Simulation summary

Task: estimate the r2SCAN result for a Ga atom (bonded to 4 O; 3.47 Å from the defect) at interstitial H (charge +1; as a hydroxyl; nearest metals Ga at 2.3 Å, Ga at 2.6 Å, Ga at 2.7 Å, Ga at 2.8 Å and Ga at 2.9 Å) in amorphous Ga2O3 (remark: not checked against measurements; a learned potential made the glass; includes a lasting rearrangement of the glass; without the cell's charged background, about 0.2 eV higher per unit of positive charge; with the core hole its sign may differ).
Answer: initial-state Ga 1s binding energy relative to the average for gallium in the defect-free film 0.22 eV and initial-state chemical shift of the Ga 1s XPS binding energy from the same atom's defect-free value -0.04 eV

Task: estimate the r2SCAN result for a Ga atom (bonded to 4 O; 3.94 Å from the defect) at interstitial H (charge -1; as H on metal; nearest metals In at 1.8 Å, Zn at 2.0 Å, Zn at 2.5 Å, Ga at 3.2 Å and Zn at 3.2 Å) in a-InGaZnO₄ obtained at a quenching rate of 270 K ps⁻¹ (remark: not checked against measurements; a learned potential made the glass; usually not the lowest form at this charge; includes a lasting rearrangement of the glass; without the cell's charged background, about 0.2 eV higher per unit of positive charge; with the core hole its sign may differ).
Answer: initial-state Ga 1s binding energy relative to the average for gallium in the defect-free film 0.16 eV and initial-state chemical shift of the Ga 1s XPS binding energy from the same atom's defect-free value 0.00 eV